At the r2SCAN+rVV10 level, ZrTe4 in P4/mcc, No. 124 shows a bare Drude plasma energy of 1.97 eV, a smallest principal Drude plasma energy ħω_p of 1.88 eV, a position of the lowest plasmon resonance of 17.39 eV, a percentage of solar radiation absorbed by an opaque slab of 58 %, a luminous transmittance of a 10 nm thick film of 28 % and a width of the photon-energy range with hyperbolic dispersion of 0.00 eV.
According to DFT-r2SCAN, Pd4As in P-42_1c, No. 114 has a bare Drude plasma energy of 3.36 eV, a smallest principal Drude plasma energy ħω_p of 2.33 eV, a −Re(ε)/Im(ε) at a wavelength of 633 nm of 0.35, a percentage of solar radiation absorbed by an opaque slab of 39 %, a luminous transmittance of a 10 nm thick film of 27 % and a width of the photon-energy range with hyperbolic dispersion of 0.00 eV.